Calculated properties

TaRu7 [P-6m2] by r2SCAN => net magnetization 0.0 μB per atom
Ag3SbS4 [I-42m, tetragonal], (001) slab by r2SCAN (remark: may be polar) => γ_surf 0.6 J/m2